hybrid DFT (HSE06) run on LaYO3 [#164], uniaxial [0001] strain of -1% finished: calculated band gap = 5.45 eV
hybrid DFT (HSE06) run on Cs2ScAlTe4 [#5], +2% (001) biaxial strain finished: calculated band gap = 2.84 eV
hybrid DFT (HSE06) run on HfTiN2 [#51] finished: calculated band gap = 0.00 eV
DFT (r2SCAN) run on rock-salt BaO, +1% (110) biaxial strain finished: calculated band gap = 2.38 eV [experimental value: unstrained BaO (rocksalt, Fm-3m): band gap = 4.0 eV]